* Ta3NbP4 in C2: SCAN (remark: doubtful: it includes the strain energy of another functional's geometry) E_mix (ref. NbP and TaP, both I41md) -0.723 meV per atom
* Nb₃TaP₄ in C2: DFT (LDA) (remark: doubtful: it includes the strain energy of another functional's geometry) E_mix (ref. NbP and TaP, both I41md) -1.225 meV per atom